DFT results

crystal  case  theory  remark  result
pristine Ru(0001)  reaction Hf(NMe2)4 → Hf(NMe2)3* + NMe2* (Hf(NMe2)4 = tetrakis(dimethylamido)hafnium) at a full inhibitor layer of ethanethiol (bound by EtSH → C2H5S* + ½ H2; 6.3 per nm²), less one molecule per cell,, in-plane cell area 1.57 nm², pressure of the gas 10 Pa  transition-state theory on r2SCAN+rVV10  not checked against measurements; a structure isn't fully relaxed; from a constrained structure, not a true saddle; the final products' energy is unknown; the inhibitors move aside, over an unknown barrier; with estimated vibrations  log10 of the net rate per site in s⁻¹, ignoring competing reactions (150 °C) -38.5; log10 of the net rate per site in s⁻¹, ignoring competing reactions (250 °C) -32.4; log10 of the net rate per site in s⁻¹, ignoring competing reactions (350 °C) -28.3
amorphous SiO₂ with 4.1×10¹⁴ OH/cm²  reaction O-[C5H13O2Si]* + MoF6 → O-MoF5* + [C5H13O2Si]F at a full inhibitor layer of trimethoxy(propyl)silane (bound by Si(nPr)(OMe)3 + H* → SiC5H13O2* + CH4O; 2.8 per nm²), less one molecule per cell,, in-plane cell area 1.45 nm², pressure of the gas 10 Pa  transition-state theory on HSE06-D3(BJ)//r2SCAN+rVV10  not checked against measurements; from a constrained structure, not a true saddle; one patch of a glass that a learned potential made; the separated products may be too high; the slab has a lower form; with estimated vibrations  log10 of the net rate per site in s⁻¹, ignoring competing reactions (250 °C) -15.2; log10 of the net rate per site in s⁻¹, ignoring competing reactions (400 °C) -11.9; log10 of the net rate per site in s⁻¹, ignoring competing reactions (550 °C) -9.8